{"compound": "an isolated pair of neutral Nb and Mo atoms", "system": "lowest electronic state found, relative to the separate atoms", "method": "scalar-relativistic LDA", "remark": "not checked against measurements", "interatomic potential at 0.3 Å [eV]": 10316.9, "interatomic potential at 0.35 Å [eV]": 6988.0, "interatomic potential at 0.4 Å [eV]": 4973.8, "interatomic potential at 0.45 Å [eV]": 3489.7, "interatomic potential at 0.5 Å [eV]": 2502.2, "interatomic potential at 0.6 Å [eV]": 1397.3}
{"compound": "isolated neutral Ni–Ag atom pair", "system": "lowest electronic state found, relative to the separate atoms", "method": "scalar-relativistic CCSD(T)", "remark": "not checked against measurements; less sure, as one determinant describes the pair poorly", "interatomic potential at 1.3 Å [eV]": 35.40}
{"compound": "isolated neutral P–Ni atom pair", "system": "lowest electronic state found, relative to the separate atoms", "method": "scalar-relativistic LDA", "remark": "not checked against measurements", "interatomic potential at 0.2 Å [eV]": 7994.2, "interatomic potential at 0.25 Å [eV]": 5032.6, "interatomic potential at 0.3 Å [eV]": 3284.2, "interatomic potential at 0.35 Å [eV]": 2219.8, "interatomic potential at 0.4 Å [eV]": 1539.6, "interatomic potential at 0.45 Å [eV]": 1097.7}
{"compound": "an isolated pair of neutral Ar and Mo atoms", "system": "lowest electronic state found, relative to the separate atoms", "method": "scalar-relativistic r²SCAN", "remark": "not checked against measurements", "interatomic potential at 0.25 Å [eV]": 8149.7, "interatomic potential at 0.3 Å [eV]": 5380.5, "interatomic potential at 0.35 Å [eV]": 3753.9, "interatomic potential at 0.4 Å [eV]": 2620.4, "interatomic potential at 0.45 Å [eV]": 1868.8, "interatomic potential at 0.5 Å [eV]": 1375.6}